Calculated properties

With HSE, we obtain for a rhenium-on-indium substitution in zinc blende indium phosphide [F-43m] (global-minimum configuration found for each charge state) a diagonal component of the isotropic elastic dipole tensor, P11 = P22 = P33 (charge state +1, EF at VBM, positive for lattice expansion) of -5.0 eV.
With HSE, we obtain for a tin-on-boron substitution in cubic boron arsenide [F-43m] (global-minimum configuration found for each charge state) (remark: not checked against measurements) a diagonal component of the isotropic elastic dipole tensor, P11 = P22 = P33 (charge state +1, EF at VBM, positive for lattice expansion) of 22.1 eV.
Calculations on a platinum-on-tantalum substitution in rock salt tantalum carbide with r²SCAN (remark: not checked against measurements) yield an isotropic elastic dipole (positive for lattice expansion) of 2.5 eV.
With DD-r2SCAN, we obtain for a defect pair of substitutional bismuth and substitutional gallium in diamond-cubic germanium [Fd-3m] (global-minimum configuration found for each charge state) a principal value of the isotropic elastic dipole tensor, P, for q = 0 (positive = expansive) of 7.6 eV.